First-principles data

Crystal	Symmetry	Method	Remark	Mean electron mass [m_e]
Ac4O4BrCl3	I4mm	DFT-LDA	-	0.52
monoclinic Fr2Tl3I5	C2/m	DFT (PBEsol)	doubtful	0.80